Calculated properties

crystal  system  functional  quadrupole coupling constant CQ(²⁷Al) [MHz]  spin density integrated over the atom's Voronoi cell [electrons]
alpha-aluminum oxide  Os on the Al site, charge +2, spin 3/2, about C3 symmetry, nucleus: Al with 6 O at 1.84 to 1.96 Å, 3.33 Å from the atom with the most spin, mean of 3 alike  r²SCAN on HSE06 geometries  -1.99  0.006